First-principles data

According to DFT (r2SCAN), the (100) surface of Ti4CN (space group P21/c) (ending in Ti over N) has a work function φ of 3.00 eV.
At the DFT (r2SCAN) level, the (001) tetragonal Ba2AgAu3Zn4 surface (space group P-4m2) (outermost layer Ba, subsurface Au) shows a work function φ of 1.83 eV.